DFT results

When Zr2AlSi in Amm2 is calculated with linear response in r²SCAN, the electron-phonon coupling constant λ (r2SCAN) is 0.26.